Computed values

Task: estimate the DFT (PBEsol) result for the (111) surface plane of alpha-Al (21.0 Å thick film).
Answer: electron work function 4.1 eV
Experimentally, it has a work function of 4.25 eV (single crystal, (111) face, clean surface).

Task: estimate the DFT (PBEsol) result for TiNi3-type ThPd<sub>3</sub> [P6<sub>3</sub>/mmc, No. 194].
Answer: average DOS within approximately ±0.4 eV of the Fermi level 0.225 states/eV per atom

Q: What does vdW-DF give for a sheet of SiGe<sub>3</sub>H (H → Cl in the outermost H layer)?
A: The conduction band minimum below the vacuum level is 5.4 eV.

Q: What does DFT (PBEsol) give for the (11-20) surface of Hf2Zr2CN3 [R3m] (6.4 Å film)?
A: The electron work function is 3.3 eV.

Q: What does DFT (PBEsol) give for trigonal FeCoPt [P3m1, No. 156]?
A: The magnetic moment per atom is 1.5 Bohr magnetons per atom.

Q: What does DFT (PBE) give for Na3AsSe4 [P-421c] (remark: without LO-TO splitting)?
A: The top zone-centre optical mode is 293 cm⁻¹.

Task: estimate the DFT (PBE) result for the (0001) surface of α-quartz GeO2 [P3221] (5.6 Å film) (remark: doubtful: it includes the strain energy of another functional's geometry).
Answer: surface energy σ 1.7 J/m²

Q: What does DFT (PBE) give for a (100) film of PdSn (thickness ≈ 9 Å, Bi substituted for the outermost Sn)?
A: The average DOS within approximately ±0.2 eV of the Fermi level is 0.544 states/eV per atom.

Q: What does r2SCAN meta-GGA give for a chromium-on-iron substitution (site 2 of 2) in tetragonal Fe<sub>6</sub>PtPd [P4/mmm, No. 123] (1 in every 24 substituted)?
A: The average DOS within approximately ±0.4 eV of the Fermi level is 0.860 states/eV per atom, the spin polarization around the Fermi energy is -58.35 %, the total spin magnetic moment of the cell is 72.12 μ_B and the maximum spin magnetic moment on a single atom is 3.035 μ_B.

Task: estimate the DFT (PBEsol) result for monoclinic WP<sub>2</sub> [C2/m, No. 12].
Answer: enthalpy of formation -0.5 eV per atom

Task: estimate the MACE-MPA-0 (machine-learned potential) result for the (010) surface plane of orthorhombic Ni<sub>2</sub>AlAs [Pmc2<sub>1</sub>, No. 26] (11.1 Å thick film).
Answer: surface energy σ 0.9 J/m²

Task: estimate the r2SCAN+rVV10 result for orthorhombic Rh<sub>2</sub>CoNiTi<sub>2</sub>Al<sub>2</sub> [Cmmm, No. 65] (remark: doubtful).
Answer: maximum spin magnetic moment on a single atom 1.294 μ_B

Task: estimate the DFT (PBE) result for the (100) surface plane of tetragonal ZrO<sub>2</sub> [P4<sub>2</sub>/nmc, No. 137] (3.6 Å thick film).
Answer: VBM depth below vacuum 6.2 eV

Q: What does SevenNet-l3i5 (machine-learned potential) give for an antimony-on-sulfur substitution in monoclinic Mg<sub>4</sub>SSe<sub>3</sub> [Pm, No. 6] (1 in every 4 substituted)?
A: The substitution energy is 2.7 eV.

Q: What does r2SCAN meta-GGA give for monoclinic Ge<sub>2</sub>Sc<sub>2</sub>SeTe<sub>4</sub> [Cm, No. 8]?
A: The computed width of the largest electronic gap close to E<sub>F</sub> is 0.768 eV and the computed gap between the highest occupied and lowest unoccupied levels is 0.768 eV.

Task: estimate the DFT (PBEsol) result for a (0001) film of Si3N4 (about 7 Å thick).
Answer: cell parameter a 7.648 Å, average distance from each atom to its closest neighbor 1.682 Å and thickness excluding van der Waals radii 6.374 Å